When the (110) surface of K2NaCrH6 (Fm-3m) (5.7 Å film) is calculated with GAM (remark: doubtful: it includes the strain energy of another functional's geometry), the surface energy is 0.4 J/m2.
When B19 TiPt (110) (film thickness 4.7 Å) is calculated with r2SCAN meta-GGA, the surface energy is 1.6 J/m2.
When orthorhombic Ag-Cu-Zn compound Ag2CuZn3 (010) (Cmmm) (film thickness 19.0 Å) is calculated with HSE06 hybrid DFT (remark: doubtful: it includes the strain energy of another functional's geometry), the surface energy is 1.1 J/m2.
When the (100) surface of SrO2 (Immm) (14.7 Å film) is calculated with r2SCAN meta-GGA, the surface energy is 0.9 J/m2.
We ran HSE06 hybrid DFT on monoclinic Ca-Ir-In-Sn compound Ca2Ir2InSn3 (010) (Cm) (film thickness 4.3 Å) (remark: doubtful: it includes the strain energy of another functional's geometry) and found that its surface energy is 1.0 J/m2.
When trigonal Co-Ag-Cu compound Co3AgCu2 (11-20) (P3m1) (film thickness 7.7 Å) is calculated with optPBE-vdW (remark: doubtful: it includes the strain energy of another functional's geometry), the surface energy is 1.6 J/m2.
We ran WC on tetragonal iridium palladium germanide IrPdGe (100) (P4/nmm) (film thickness 7.7 Å) (remark: doubtful: it includes the strain energy of another functional's geometry) and found that its surface energy is 1.6 J/m2.
When PbFCl-type BaFI (100) (film thickness 9.2 Å) is calculated with PET-OMAD-S (machine-learned potential), the surface energy is 0.3 J/m2.
We ran AM05 on the (11-20) surface of LaLuO3 (P3m1) (5.6 Å film) and found that its surface energy is 1.3 J/m2.
When half-Heusler YbPtSb (110) (film thickness 6.9 Å) is calculated with SOGGA (remark: doubtful: it includes the strain energy of another functional's geometry), the surface energy is 1.0 J/m2.
We ran r2SCAN meta-GGA on orthorhombic LaNi2SbN (100) (Cmcm) (film thickness 3.8 Å) and found that its surface energy is 1.1 J/m2.
We ran EAM (force field) on trigonal Ag-Al compound Ag2Al7 (11-20) (P-31m) (film thickness 5.1 Å) and found that its surface energy is 1.1 J/m2.
We ran r²SCAN+SOC on the (110) surface of Mg3ZrPt2 (Pmc21) (7.4 Å film) (remark: doubtful: it includes the strain energy of another functional's geometry) and found that its surface energy is 1.5 J/m2.
We ran vdW-DF on hexagonal scandium copper germanide ScCuGe (10-10) (P-62m) (film thickness 11.1 Å) (remark: doubtful: it includes the strain energy of another functional's geometry) and found that its surface energy is 1.6 J/m2.
We ran DFT (PBEsol) on triclinic vanadium selenide V2Se3 (001) (P-1) (film thickness 7.8 Å) (remark: not the ground state) and found that its surface energy is 0.5 J/m2.
We ran HSE03 on tetragonal niobium selenide Nb5Se4 (110) (I4/m) (film thickness 7.0 Å) (remark: doubtful: it includes the strain energy of another functional's geometry) and found that its surface energy is 0.7 J/m2.
We ran MACE-MPA-0 (machine-learned potential) on tetragonal Fe-Ir compound Fe7Ir (100) (I4/mmm) (film thickness 8.0 Å) and found that its surface energy is 2.3 J/m2.
When orthorhombic Cu2HgGeS2Te2 (110) (Fmm2) (film thickness 11.6 Å) is calculated with r2SCAN meta-GGA, the surface energy is 0.3 J/m2.
When tetragonal Rh-Pt compound Rh3Pt (100) (I4/mmm) (film thickness 5.7 Å) is calculated with vdW-DF-C09 (remark: doubtful: it includes the strain energy of another functional's geometry), the surface energy is 2.9 J/m2.
When rhombohedral Fe-Ni compound FeNi6 (10-11) (R-3) (film thickness 12.3 Å) is calculated with r²SCAN+rVV10, the surface energy is 3.0 J/m2.
We ran r²SCAN+SOC on hexagonal Ti3Nb3Ge2Si (10-10) (P-62m) (film thickness 11.8 Å) and found that its surface energy is 2.3 J/m2.
When the (100) surface of Ca3Ag2 (P4/mbm) (12.0 Å film) is calculated with HSE12s+SOC (remark: doubtful: it includes the strain energy of another functional's geometry), the surface energy is 0.6 J/m2.
We ran r²SCAN+rVV10 on the (001) surface of La2NiAu2 (C2/m) (10.5 Å film) and found that its surface energy is 1.1 J/m2.
When tetragonal silver mercury aluminum selenide AgHg2AlSe4 (100) (I-42m) (film thickness 15.0 Å) is calculated with r²SCAN+SOC (remark: doubtful: it includes the strain energy of another functional's geometry), the surface energy is 0.3 J/m2.